First-principles data

At the r2SCAN meta-GGA level, the neutral silicon vacancy (site 8 of 8) in SnSi8C in P1 (supercell of 30 atoms) shows a computed energy separation between the highest filled and lowest empty states of 0.000 eV.

At the DFT-LDA level, selenium-site phosphorus (next to 4 Hg) in ordered Mg0.25Hg0.75Se0.5Te0.5 in Pmm2 (substitution level 1/8) shows a computed energy separation between the highest filled and lowest empty states of 0.000 eV.